Simulation summary

Compound; Symmetry; Theory; Magnetic moment per atom [μ_B/atom]
TaI2Br3; C2/m; r2SCAN+rVV10; 0.00